DFT results

DFT (LDA) run on Mo12Pt2AgAl (P2/m) finished: DOS within ~0.4 eV of E_F = 0.847 states/eV per atom
DFT-r2SCAN run on Pt5Pd2NiSi8 (Pm), +2.4% uniaxial strain along [010] finished: DOS within ~0.4 eV of E_F = 0.256 states/eV per atom